First-principles data

tetragonal MoGePt (I4mm) | GGA-PBEsol (remark: doubtful: the cells may differ in a second way, such as a distortion that only some of them made, so their differences needn't come from the stated change) | Pt-site bond length averaged over the 10 nearest neighbours: 2.770 Å